Computed values

Crystal, Space group, Theory, Result
Ni2Au2In, Imma, DFT (r2SCAN), volume-normalised absorption cross-section of a small spherical particle in water over 400–700 nm 18 μm²/μm³; volume-normalised absorption cross-section of a small spherical particle in water over 700–1350 nm 5.6 μm²/μm³
Ca5Sb3O, I4/mcm, r²SCAN+rVV10, formation energy from the elements -1.67 eV/atom
BaLa2Mg3, P4/mmm, DFT (r2SCAN), rigidity modulus 16.5 GPa; Young's modulus (Y) 41.0 GPa; Poisson's ratio ν 0.24; crystallographic density D_x 3.90 g/cm^3; modulus of hydrostatic compression 26.6 GPa; A_U 2.3
KBiTe2, R-3m, r²SCAN+rVV10, volume per atom 36.4 Å³ per atom
KCeCoSe3, Cmcm, r²SCAN+rVV10, D(E_F) 0.40 per eV per atom
IrPtGe2, Pmn2_1, DFT (r2SCAN), average QTAIM atomic volume of Ir 18.8 Å^3; average QTAIM atomic volume of Pt 18.8 Å^3; average QTAIM atomic volume of Ge 13.1 Å^3
BaCu4SeS2, P4/mmm, DFT (r2SCAN), principal EFG component V_zz at the Ba site -4.43 ×10²¹ V/m²; η of the EFG at Ba 0.00; size of the Ba NMR quadrupolar coupling C_Q 25.3 MHz; maximum barium nuclear quadrupole resonance (NQR) frequency 12.6 MHz; principal EFG component V_zz at the Cu site 1.86 ×10²¹ V/m²; η of the EFG at Cu 0.97
C16H14N3O4Re, P2_1, r²SCAN+rVV10, 2p-projected electron count per C site in the occupied bands 2.6; C 2p-band center vs. VBM (occupied states) -5.86 eV; 2p-projected electron count per O site in the occupied bands 4.5; O 2p-band center vs. VBM (occupied states) -5.73 eV
LiClF, P-1, hybrid DFT (HSE06), calculated E_gap 4.72 eV
CoAu2(CN)8·8H2O, P-1, r²SCAN+rVV10, rigidity modulus 8.4 GPa; Young's modulus (Y) 22.3 GPa; Poisson's ratio ν 0.32; crystallographic density D_x 2.65 g/cm^3; modulus of hydrostatic compression 17.4 GPa; A_U 4.3
K2FeF6, C2/m, r²SCAN+U, electron DOS effective mass 6.7 m0; effective density of states in the conduction band at 300 K 4.4e+20 cm^-3; energy offset to the CBM of the other spin channel 1.71 eV; hole effective mass 7.0 m0; hole density-of-states effective mass 9.1 m0; effective density of states in the valence band at 300 K 6.9e+20 cm^-3
CeRhC2, P4_3, DFT (r2SCAN), opaque-surface solar absorptance α_sol 56 %; fraction of daylight transmitted by a 10-nm-thick film 25 %; energy width ΔE of the hyperbolic window 0.00 eV; average imaginary part of the interband relative permittivity (800–2500 nm) 9.9